Simulation summary

HfSiO₄ (Cmmm, orthorhombic) | PBE | calculated bandgap 1.9 eV; vs measured: HfSiO4 (amorphous): band gap 6.0 eV
MgCdW2O8 (P2), on the lattice of MgZnW2O8 | optB88-vdW | calculated lowest direct band-gap energy E_dir 3.047 eV
Ge (Ia-3), at 1 GPa | PBEsol | density of states within about 0.2 eV of the Fermi energy 0.192 states/eV per atom
Ni2WSn (Fm-3m) | LDA | density of states within about 0.2 eV of the Fermi energy 1.122 states/eV per atom | Fermi velocity averaged over the Fermi surface 2.716 10⁵ m/s
ordered Ge₀.₇₅Si₀.₂₅ (R3m, rhombohedral), (0001) in-plane biaxial strain of -2.25%, no out-of-plane cell relaxation | PET-OMat-S (machine-learned potential) (remark: without LO-TO splitting) | maximum zone-center phonon frequency (no LO-TO splitting) 402 cm-1
orthorhombic BaI₂, +0.75% strain applied along the [100] axis | PBE | softest optical mode frequency at q = 0 (negative if unstable) 16.51 cm-1 | orientationally averaged electronic relative permittivity ε_r,∞ 4.208
Li₄NH (I4₁/a, tetragonal), (100)-plane biaxial strain: +1% | PBE0@PBE | calculated bandgap 3.7 eV
LiNbO₃ (C2/m, monoclinic), (001)-plane biaxial strain: +0.5% | PBEsol | first-shell O bond distance (max.) 2.078 Å | ε_⊥ (normal to the (001) plane) 0.183 %